Calculated properties

At the r²SCAN+U level, Sr5BiNi2O10 (I4/mmm) shows a resistivity times mean free path along worst axis of 66.8 ×10⁻¹⁶ Ω m² and a spin polarisation of current of 98 %.
According to DFT (r2SCAN), Y6O5F8 (P1) has a mean Bader basin volume (Y) of 12.2 Å³, a mean Bader basin volume (O) of 14.1 Å³ and a mean Bader basin volume (F) of 13.1 Å³.